According to r²SCAN+rVV10, hydroxylated bixbyite In2O3(111) with a bridging OH coverage of 3.4 per nm², in which 2.3 OH per nm² have been replaced by F (A = 1.78 nm² per surface cell) (remark: from a provisional projection) has an arithmetic mean of the F-In ICOHP over added F atoms bonded to 2 In of -2.89 eV and a mean fluorine–indium bond order (ICOBI) for added fluorine bound to 2 In of 0.30.